DFT results

With HSE06 hybrid DFT, we obtain for TaCuAg₂Se₄ (P4̄2m) a computed lowest direct bandgap of 2.92 eV.
Calculations on HgNaF₄ (I4̄m2) with r2SCAN meta-GGA yield a computed lowest direct bandgap of 1.06 eV.
Calculations on NaFeAlH6 (F-43m) with r2SCAN meta-GGA yield a computed lowest direct bandgap of 0.85 eV.
Calculations on CrOF (Cmcm) with r²SCAN+rVV10 yield a computed lowest direct bandgap of 2.05 eV.
Calculations on AuBeRbS₂ (Cccm) with HSEsol yield a computed lowest direct bandgap of 1.88 eV, a computed E_gap with SO coupling of 1.65 eV, a theoretical density of 5.28 g/cm3 and an energy above the convex hull of competing phases of 30 meV per atom.
With HSE06 hybrid DFT, we obtain for Ba₂K₂Te₂O₉ (P3̄m1) a computed lowest direct bandgap of 1.25 eV, a theoretical density of 5.52 g/cm3 and an energy above the convex hull of competing phases of 153 meV per atom.
With r2SCAN meta-GGA, we obtain for molybdenum dinitride (Fd3̄m) a computed lowest direct bandgap of 0.38 eV.
With HSE06 hybrid DFT, we obtain for K2Au4S3 (Pmmn) a computed lowest direct bandgap of 2.36 eV.